reaction Ru(cymene)(chd)(g) + 2 CH3CH2OH(g) → Ru(s) + C6H6(g) + 2 CH3CHO(g) + 5 C2H4(g), chd: 1,3-cyclohexadiene, cymene: p-cymene
functional: optB88-vdW//rev-vdW-DF2
remark: this method missed its lab check, putting depositions too far uphill
electronic reaction energy: 3.70 eV
reaction free energy with each gas at 1 bar (200 °C): -0.90 eV
reaction free energy with each gas at 1 bar (300 °C): -1.74 eV
reaction free energy with each gas at 1 bar (400 °C): -2.58 eV

the reaction 1/2 [IrCl3]2(g) + 1/2 (CH3)2NNH2(g) → Ir(s) + HCN(g) + 3 HCl(g)
functional: RPBE//rev-vdW-DF2
remark: this method missed its lab check, putting depositions too far uphill
electronic reaction energy: -0.58 eV
reaction free energy with each gas at 1 bar (200 °C): -2.97 eV
reaction free energy with each gas at 1 bar (300 °C): -3.39 eV
reaction free energy with each gas at 1 bar (400 °C): -3.81 eV

reaction Rh(C2H4)2Cp(g) + 5 (CH3)2NNH2(g) → Rh(s) + 5 CH3NCH2(g) + 2 C2H4(g) + 5 HCN(g) + 15/2 H2(g)
functional: r2SCAN+rVV10//rev-vdW-DF2
remark: this method missed its lab check, putting depositions too far uphill
electronic reaction energy: 10.34 eV
reaction free energy with each gas at 1 bar (200 °C): -1.52 eV
reaction free energy with each gas at 1 bar (300 °C): -3.50 eV
reaction free energy with each gas at 1 bar (400 °C): -5.50 eV

the reaction MoH2Cp2(g) → Mo(s) + 5 C2H2(g) + H2(g)
functional: optB88-vdW//rev-vdW-DF2
remark: this method missed its lab check, putting depositions too far uphill
electronic reaction energy: 10.37 eV
reaction free energy with each gas at 1 bar (200 °C): 5.93 eV
reaction free energy with each gas at 1 bar (300 °C): 5.10 eV
reaction free energy with each gas at 1 bar (400 °C): 4.27 eV

the reaction MoO2Br2(g) + 3 SiH4(g) → MoSi2(s) + SiBr2(g) + 4 H2(g) + 2 H2O(g)
functional: rev-vdW-DF2
remark: this method missed its lab check, putting depositions too far uphill
electronic reaction energy: -1.40 eV
reaction free energy with each gas at 1 bar (200 °C): -2.85 eV
reaction free energy with each gas at 1 bar (300 °C): -3.18 eV
reaction free energy with each gas at 1 bar (400 °C): -3.52 eV

reaction 2 Ru(dmbd)(CO)3(g) + 6 SiH3Cl(g) → Ru2Si3(s) + 3 SiCl2(g) + 6 C2H2(g) + 6 CO(g) + 13 H2(g), dmbd: 2,3-dimethylbutadiene
functional: r2SCAN+rVV10//rev-vdW-DF2
remark: this method missed its lab check, putting depositions too far uphill
electronic reaction energy: 23.91 eV
reaction free energy with each gas at 1 bar (200 °C): 8.79 eV
reaction free energy with each gas at 1 bar (300 °C): 6.09 eV
reaction free energy with each gas at 1 bar (400 °C): 3.37 eV

the reaction Co(acac)2(g) + 2 SiH3Cl(g) → CoSi2(s) + 3 C2H2(g) + 4 CO(g) + 6 H2(g) + 2 HCl(g), acac: acetylacetonate
functional: RPBE//rev-vdW-DF2
remark: this method missed its lab check, putting depositions too far uphill
electronic reaction energy: 11.54 eV
reaction free energy with each gas at 1 bar (200 °C): 2.04 eV
reaction free energy with each gas at 1 bar (300 °C): 0.37 eV
reaction free energy with each gas at 1 bar (400 °C): -1.31 eV

reaction 3 Ir(C2H4)2Cp(g) + 5 SiH3N(CH3)2(g) → Ir3Si5(s) + 3 CpH(g) + 17/2 C2H4(g) + 5 HCN(g) + 27/2 H2(g)
functional: RPBE//rev-vdW-DF2
remark: this method missed its lab check, putting depositions too far uphill
electronic reaction energy: 5.58 eV
reaction free energy with each gas at 1 bar (200 °C): -10.99 eV
reaction free energy with each gas at 1 bar (300 °C): -13.92 eV
reaction free energy with each gas at 1 bar (400 °C): -16.85 eV